Computed values

amorphous In-Ga-Zn oxide (In:Ga:Zn = 1:2:1), O atom (neighbours Ga at 1.80 Å (which has 4 O), Ga at 1.85 Å (4 O), Zn at 2.11 Å (4 O); 2.68 Å from the defect) at an O vacancy holding one H (charge -1; as H on metal; the missing O was bonded to 2 Ga and 1 Zn; nearest metals Ga at 1.4 Å, Ga at 2.1 Å, Zn at 2.6 Å, Ga at 2.9 Å and Ga at 3.1 Å) by r2SCAN (remark: such values missed their lab check; a learned potential made the glass; it may ionize in a larger cell; metals trap two of the electrons, and in HSE06 such forms are almost never as stable as charge +1) -> C_Q (e²qQ/h) of ¹⁷O 5.75 MHz, η (EFG) 0.37
monoclinic zirconium dioxide, Ru replacing Zr (RuZr), charge +2, spin 1, about C1 symmetry, nucleus: O with 1 Ru at 1.99 Å and 2 Zr at 2.12 to 2.13 Å, 1.99 Å from the atom with the most spin by r²SCAN on HSE06 geometries (remark: the ground state is unsure; in a test radical the isotropic part was over 25% off the all-electron value) -> isotropic hyperfine interaction with the oxygen-17 nucleus -5.90 MHz, anisotropic ¹⁷O hyperfine coupling constant b (A∥ = a + 2b) -4.04 MHz
extra In atom at an interstitial site near the amorphous Al2O3/amorphous InGaZn4O7 interface, 1.6 Å into the amorphous InGaZn4O7 from interface 2, bonded to 5 O at charge +3, bonded to 4 O + 1 Zn at charge +1, Fermi level at the VBM of amorphous InGaZn4O7, against tetragonal In by r2SCAN (remark: one site in one model; includes a wider rearrangement of the stack; the defect moves or rebonds away from this site; not converged with the cell's size; its depth differs with its charge; not checked against measurements) -> formation energy, charge state +3 -4.03 eV
H-precovered GaN(0001), reaction Mg(C5H5)2(g) + H* → MgC5H5* + C5H6(g) (exchange with a surface group; the molecule's C atom bonds to the surface group's H atom, and the rest of the molecule stays on the surface) at a surface Ga atom, H coverage of 3/4 monolayer, surface supercell of 1.05 nm² by RPBE//r²SCAN+rVV10 (remark: not checked against measurements; crowded by its periodic images; other bonds change too) -> activation energy (largest minimum-to-saddle rise) 1.46 eV